First-principles data

RPBE at r²SCAN's lattice gives Mg on C's site next to interstitial C in C (Fd-3m) (charge -2, C1 but nearly Cs symmetry) (remark: the defect has a further local mode, which wasn't calculated) an interatomic distance d_C–C from the defect C, averaged over 2 adjacent C atoms of 1.534 angstrom.